Task: estimate the DFT-HSE06 result for trigonal AgScTe2 (P-3m1).
Answer: computed smallest direct gap 1.66 eV, bandgap calculated with spin–orbit coupling (SOC) 0.51 eV and computed direct gap E_g,dir with spin-orbit coupling included 1.34 eV

Task: estimate the DFT-HSE06 result for trigonal CsTlHgBr6 (P312).
Answer: computed smallest direct gap 2.56 eV, bandgap calculated with spin–orbit coupling (SOC) 2.43 eV and computed direct gap E_g,dir with spin-orbit coupling included 2.45 eV

Task: estimate the DFT-HSE06 result for RbFe3(SeO4)2(OH)6 (R-3m).
Answer: computed smallest direct gap 3.46 eV

Task: estimate the DFT-HSE06 result for K3DyBi2Se6 (C2/m) (remark: 4f levels left out).
Answer: computed smallest direct gap 2.57 eV

Task: estimate the DFT-HSE06 result for monoclinic Sb3AsS6 (P2_1/m).
Answer: computed smallest direct gap 0.97 eV, bandgap calculated with spin–orbit coupling (SOC) 0.82 eV and computed direct gap E_g,dir with spin-orbit coupling included 0.95 eV

Q: What does DFT-HSE06 give for trigonal HgAsP (P3m1)?
A: The computed smallest direct gap is 1.20 eV, the bandgap calculated with spin–orbit coupling (SOC) is 0.62 eV and the computed direct gap E_g,dir with spin-orbit coupling included is 1.15 eV.

Q: What does DFT-HSE06 give for monoclinic SrSe2F10 (C2/c)?
A: The computed smallest direct gap is 6.54 eV and the bandgap calculated with spin–orbit coupling (SOC) is 6.40 eV.

Task: estimate the DFT-HSE06 result for Rb3CrH6 (Fm-3m).
Answer: computed smallest direct gap 4.85 eV

Q: What does DFT-r2SCAN give for AgSb(SO4)2 (R-3)?
A: The computed smallest direct gap is 3.99 eV and the bandgap calculated with spin–orbit coupling (SOC) is 3.67 eV.

Task: estimate the DFT-HSE06 result for monoclinic Li2InSbS4 (P2/m).
Answer: computed smallest direct gap 2.13 eV, bandgap calculated with spin–orbit coupling (SOC) 1.26 eV and computed direct gap E_g,dir with spin-orbit coupling included 2.10 eV

Task: estimate the DFT-HSE06 result for monoclinic NaPb2CeS4 (P2/m).
Answer: computed smallest direct gap 2.17 eV

Task: estimate the DFT-r2SCAN result for trigonal NaTlHfF6 (P-31c).
Answer: computed smallest direct gap 5.93 eV and bandgap calculated with spin–orbit coupling (SOC) 5.65 eV